Computed values

amorphous multicomponent oxide with In, Ga and Zn cations in a mole ratio of 3:2:1, O atom (bonded to 1 In and 2 Ga; 2.15 Å from the defect) at interstitial H (charge +1; as a hydroxyl; nearest metals In at 2.5 Å, In at 2.5 Å, In at 2.6 Å, In at 3.1 Å and Ga at 3.3 Å) / r2SCAN (remark: not checked against measurements; a learned potential made the glass; without the cell's charged background, about 0.2 eV higher per unit of positive charge; with the core hole its sign may differ) / initial-state chemical shift of the O 1s binding energy from its mean in the defect-free film: 0.13 eV / O 1s BE shift (initial state only, same atom, defective minus pristine): 0.10 eV